formula; space group; theory; result
NaAg2CrBr6; R3; r²SCAN+U+rVV10; magnetic polarization J 0.13 T
Ag1 Cd1 F6 Sr1; #5; DFT-r2SCAN; magnetic polarization J 0.078 T
BaY3(BO3)4; R32; DFT-r2SCAN; "magnetic polarization J 0.044 T; spin polarisation at the Fermi level -99 %"
Cs2 Hg1 Np3 S8; #160; r²SCAN+rVV10; "magnetic polarization J 0.18 T; spin polarisation at the Fermi level 100 %"
As2 Co1 Mn2 Rh1; #6; DFT-r2SCAN; "magnetic polarization J 0.92 T; spin polarisation at the Fermi level -17 %"
C10H20MnO12; #2; r²SCAN+U+rVV10; magnetic polarization J 0.16 T
Cl6 Cr1 In1 V1; #149; r²SCAN+U+rVV10; magnetic polarization J 0.30 T
Rb3AmF8; I4/mmm; DFT-r2SCAN; magnetic polarization J 0.20 T
Cu2MnCr3Se8; R-3m; DFT-r2SCAN; "magnetic polarization J 0.47 T; spin polarisation at the Fermi level 61 %"
Cs5 O6 Pu1; #12; r²SCAN+U; magnetic polarization J 0.041 T
Ce3 Pb5 Sn2; #65; DFT-r2SCAN; "magnetic polarization J 0.046 T; spin polarisation at the Fermi level 1 %"
Ni1 O22 Sr2 V11; #6; r²SCAN+U; magnetic polarization J 0.21 T
Co1 Ir3 O12 Sr4; #2; r²SCAN+U; "magnetic polarization J 0.38 T; spin polarisation at the Fermi level -95 %"
Fe2 Ir1 Pd2 Pt2; #12; DFT-r2SCAN; "magnetic polarization J 1.00 T; spin polarisation at the Fermi level -22 %"
C18H20MnN4O8; #2; r²SCAN+rVV10; magnetic polarization J 0.13 T
Ca4 Ga1 N1; #63; r²SCAN+rVV10; "magnetic polarization J 0.017 T; spin polarisation at the Fermi level 44 %"
As7 Fe12 Zr2; #6; DFT-r2SCAN; "magnetic polarization J 0.44 T; spin polarisation at the Fermi level -38 %"
Bi1 Ni2 Sc4 Zr1; #140; DFT-r2SCAN; "magnetic polarization J 0.024 T; spin polarisation at the Fermi level -20 %"
Al8 Eu1 Mn4; #139; DFT-r2SCAN; "magnetic polarization J 0.26 T; spin polarisation at the Fermi level -49 %"
Mn1 Pt5 Sc4; #123; DFT-r2SCAN; "magnetic polarization J 0.32 T; spin polarisation at the Fermi level -7 %"
MnPtRhO6; P-31c; DFT-r2SCAN; "magnetic polarization J 0.13 T; spin polarisation at the Fermi level -91 %"
CeAsO4; P21/c; r²SCAN+U; magnetic polarization J 0.14 T
Cu1 Mg2 O8 P2; #2; DFT-r2SCAN; magnetic polarization J 0.081 T
Mo1 O7 P2; #205; r²SCAN+U; magnetic polarization J 0.16 T